Computed values

Q: What does r2SCAN give for triclinic potassium vanadium oxide K4V2O7 (space group P1, #1)?
A: The theoretical direct gap E_g^dir is 3.95 eV.

Q: What does r2SCAN+U give for tetragonal cesium iron oxide Cs3Fe4O8 (space group P-4, #81)?
A: The theoretical direct gap E_g^dir is 0.71 eV.

Task: estimate the r2SCAN+rVV10 result for orthorhombic Cs2O4Te (space group Pnma, #62).
Answer: theoretical direct gap E_g^dir 3.76 eV

Q: What does HSE06 give for rhombohedral Ba2O6PbTe (space group R-3, #148)?
A: The theoretical direct gap E_g^dir is 4.02 eV.